Computed values

GeSb2Se4 (R-3m), (0001) surface, ending in Se over Sb, from the bulk band edges | HSE06 | E$_{vac}$ − E$_{CBM}$ 4.65 eV
Ta$_{10}$Ga$_{6}$C (P$\bar{3}$1m, trigonal), (0001) facet, Ta$_{3}$Ga$_{3}$-terminated, with Ta$_{2}$C beneath | r²SCAN | work function 4.49 eV
disilicon dinitride oxide, diffusion of interstitial F, orthorhombic, singly negative | RPA+ on HSE06's orbitals (remark: this method missed its lab check) | E$_{mig}$ for diffusion along [0 0 1] 1.01 eV
Co$_{0.75}$Cr$_{0.25}$Si (P2$_{1}$3, cubic), statistically disordered mixed crystal | r²SCAN | ΔE$_{f}$ -0.36 eV/atom
gallium nitride, S$_\text{N}$-F$_\text{i}$ associate | HSE06 (remark: the host may rearrange around S_N–F_i(+2)) | metastable E(+2/+1) - E$_{VBM}$ 0.92 eV | metastable E$_{CBM}$ - E(+2/+1) 2.28 eV
Ag$_{3}$Sn (Imm2, orthorhombic), (010) facet, AgSn-terminated, with Ag beneath and, on the other side, Ag-terminated, with Ag beneath | r²SCAN | averaged surface energy E$_{surf}$ 0.75 J m⁻² | average isotropic surface stress (positive = tensile) 1.9 N/m
yttrium fluoride (Pnma, orthorhombic), diffusion of interstitial Na, orthorhombic, singly positive | r²SCAN | migration barrier height along [0 1 0] 1.22 eV | E$_{m}$ (3D, upper bound) 1.84 eV
Tl$_{3}$BiCl$_{6}$ (P4$_{2}$/m, tetragonal), (110) facet, terminated by half a plane of Tl, with Cl beneath, from the bulk band edges | r²SCAN+rVV10 | ionization potential (IP) 6.19 eV
bismuth manganite (Pnma, orthorhombic), (100) facet, terminated by 2 O, with Bi beneath | r²SCAN | direction-averaged surface stress (tensile positive) 3.6 N/m
GaZr$_{2}$(PO$_{4}$)$_{3}$ (R$\bar{3}$c, rhombohedral), (11$\bar{2}$0) facet, terminated by 2 O, with half a plane of O, P, half a plane of O, 2 P, 2 O and 4 O beneath | r²SCAN | filled surface-state level above E$_{v}$ 2.74 eV | direction-averaged surface stress (tensile positive) -0.1 N/m
zirconium tungsten phosphate (Pbcn, orthorhombic), N$_\text{O}$ defect, site 8d at 0.07 0.35 0.87 | HSE06 | E(+2/+1) - E$_{VBM}$ 0.98 eV | E$_{CBM}$ - E(+2/+1) 4.30 eV | E(+1/0) - E$_{VBM}$ 1.27 eV | E$_{CBM}$ - E(+1/0) 4.01 eV | E(0/-1) - E$_{VBM}$ 2.00 eV | E$_{CBM}$ - E(0/-1) 3.28 eV
Zn2FeAl3O8 (R-3m), (01-15) surface, ending in half a plane of Al over 2 O, from the bulk band edges | r²SCAN+U | ionization potential (IP) 6.70 eV